PBEsol on rescaled r²SCAN geometries gives interstitial S in RhAl in Pm-3m (under 1 bar each of H2S and H2, if no compound forms) (remark: not checked against measurements; the small cell strains the interstitial, raising its energy) a common logarithm of the equilibrium S-to-host atom ratio in solid solution at 100 °C of -75.5, a common logarithm of the equilibrium S-to-host atom ratio in solid solution at 400 °C of -42.8 and a common logarithm of the equilibrium S-to-host atom ratio in solid solution at 800 °C of -27.5.
PBEsol on rescaled r²SCAN geometries predicts that S trapped at a vacancy in Al in Fm-3m (vacancies in equilibrium, under 1 bar of S2, if no compound forms) (remark: not checked against measurements; beyond the dilute limit, so only a formal value) has a common logarithm of the equilibrium S-to-host atom ratio in solid solution at 100 °C of 1.5, a common logarithm of the equilibrium S-to-host atom ratio in solid solution at 400 °C of -0.5 and a common logarithm of the equilibrium S-to-host atom ratio in solid solution at 800 °C of -1.4.